Simulation summary

MACE-MPA-0 (machine-learned potential) gives TiTeSe4O12 (No. 2) a θD^el of 286.7 K.

r²SCAN gives neutral Xe in an interstitial position in La3Rh2Pt7 (No. 12) (cell size N_atoms = 36) a greatest distance moved by any host atom of 2.117 Å.

r²SCAN+rVV10 predicts that a neutral Te self-interstitial in Pb4S3Te (No. 6) (pure-element reservoirs, 32-atom supercell) has an energy of formation of 1.8 eV.

PBEsol predicts that a neutral Cu vacancy (site 2 of 2) in WPd5Cu4 (P4/mmm) (40-atom cell) has a D(E) averaged from about 0.4 eV below to about 0.4 eV above EF of 0.815 states/eV per atom.

LDA gives a neutral Cl-site vacancy in a sheet of AgBrCl (cell size N_atoms = 36) a D(E) averaged from about 0.4 eV below to about 0.4 eV above EF of 0.786 states/eV per atom.

HSE06 predicts that an ultrathin sheet of Pd2Se3 has a calculated width of the largest electronic gap close to EF of 1.387 eV and a calculated occupied-unoccupied gap of 1.387 eV.

PBEsol gives a (11-20) slab of InScO3 (No. 160) (thickness t = 6.8 Å) an ionization potential (IP) of 6.2 eV.

r²SCAN+rVV10 predicts that a (100) slab of Sc4SiPS2 (No. 119) (thickness t = 10.5 Å) has a work function Φ of 3.7 eV.

r²SCAN+SOC gives a (001) slab of CaLaSe2 (No. 141) (thickness t = 14.8 Å) (remark: doubtful: the k-mesh, or the interpolation on it, may be too coarse) a D(E) averaged from about 0.2 eV below to about 0.2 eV above EF of 0.348 states/eV per atom.

MACE-MPA-0 (machine-learned potential) gives Pb substituting for In in ZrZnInAl (Pmmm) (1 in 8) a substitution energy of 0.8 eV.

r²SCAN+SOC gives a (010) slab of Ge5Si3C2 (No. 44) (thickness t = 3.6 Å) a work function Φ of 4.4 eV.

EV93 gives a (010) slab of Cr5Fe3 (No. 65) (thickness t = 3.9 Å) (remark: doubtful: the cells may be in different spin or electronic states, so their differences needn't come from the stated change) a work function Φ of 4.2 eV.

r²SCAN predicts that a neutral S vacancy (5-fold site) in CsLiMgS2 (C2/m) (30-atom cell, from the pure elements) has an energy of formation of 4.9 eV.

optB88-vdW predicts that a (100) film of Fe10Si (about 10 Å thick, with Ni for the outermost Fe) has a work function Φ of 4.3 eV.

HSE06 gives LiCl2 (P-1) a calculated Eg (direct) of 4.199 eV.

BEEF-vdW gives Y5Ir2Pb (No. 69) a D(E) averaged from about 0.4 eV below to about 0.4 eV above EF of 0.960 states/eV per atom.

PBEsol gives a (010) slab of SrPt2InSb (No. 11) (thickness t = 4.5 Å) a surface energy of 0.8 J m⁻².

r²SCAN gives a neutral Pt-site vacancy (site 1 of 4) in Pt2GeSi (No. 26) (pure-element reservoirs, 32-atom supercell) an energy of formation of 1.4 eV.

WC gives AuInSb (F-43m) a ΔEf of 0.0 eV per atom.

HSE06 predicts that a (11-20) slab of Ir3Pt (No. 166) (thickness t = 6.8 Å) (remark: doubtful: it includes the strain energy of another functional's geometry) has a surface energy of 2.8 J m⁻².

PBEsol gives a (101) slab of AlSb (No. 136) (thickness t = 11.3 Å) a surface energy of 0.6 J m⁻².

PET-OMat-S (machine-learned potential) gives HfTaAg (No. 129) a frequency of the lowest Γ-point optical mode (negative values denote imaginary frequencies) of 72.06 cm^-1.

r²SCAN+D3(BJ) predicts that an ultrathin sheet of HfTi2Te6 (No. 162) (4-layer stack) has a ⟨dNN⟩ of 2.789 Å, a z_max − z_min of the atomic positions of 23.47 Å and a mean layer spacing of 6.679 Å.

r²SCAN predicts that the (0001) surface of ZrTi2Ni9 (R-3m) (6.2 Å film) has a D(E) averaged from about 0.2 eV below to about 0.2 eV above EF of 0.916 states/eV per atom.